Simulation summary

When an O vacancy near the interface of SiO$_2$ on Si$_{0.75}$Ge$_{0.25}$(001) at the in-plane lattice constant of Si (5.7 Å into the amorphous SiO2 from interface 1, total charge +1, reaction: Si-H-Si → Si-Si + H on a nearby anion) is calculated with HSE06 + transition-state theory with a kT/h prefactor (remark: one path at one site in one model; the products have a lower arrangement; not checked against measurements), the base-10 logarithm of the reverse rate constant (s⁻¹) including zero-point energy at 125 °C is -4.2 and the base-10 logarithm of the reverse rate constant (s⁻¹) including zero-point energy at 400 °C is 3.0.